Calculated properties

orthorhombic AIS, temperature: 600, bands: hse06, carriers: holes, doping: 19; AMSET without the carriers' screening of phonons (r²SCAN's bands fitted to HSE06's, with spin-orbit coupling); AMSET-calculated hole mobility μh at 600 K: 6 cm²/(V s); μh (AMSET, 600 K, second-best axis): 5 cm²/(V s); fraction of hole scattering due to polar phonons in the pure crystal at 600 K: 88 %; polar optical phonon scattering rate of holes in the pure crystal at 600 K: 192.4 per ps; μh (p = 10¹⁹ cm⁻³, 600 K, AMSET): 5 cm²/(V s); AMSET-predicted p-type electrical conductivity at a carrier density of 10¹⁹ cm⁻³ and T = 600 K: 8 S/cm